Ti$_{16}$Ru$_{15}$Cu(210) surface [Fm$\bar{3}$m] by DFT-r2SCAN -> surface formation energy 2.92 J m⁻²
AlB2-type YB2 [P6/mmm], (21-31) surface by DFT-r2SCAN -> surface formation energy 1.98 J m⁻²